GaRhHfMg (F-43m) was studied in DFT-PBEsol, where its density of states within about 0.2 eV of the Fermi energy equals 0.497 states/eV per atom, its mean Fermi velocity ⟨vF⟩ equals 4.687 10⁵ m/s, its Voigt–Reuss–Hill shear modulus equals 42.00 GPa, its Hill-averaged Young's modulus equals 113.8 GPa, its single-crystal elastic constant C11 equals 155.5 GPa and its single-crystal elastic constant C12 equals 117.6 GPa.

Within N12, IrLu (P63/mmc) is found to have a density of states within about 0.2 eV of the Fermi energy of 1.003 states/eV per atom and a mean Fermi velocity ⟨vF⟩ of 3.442 10⁵ m/s.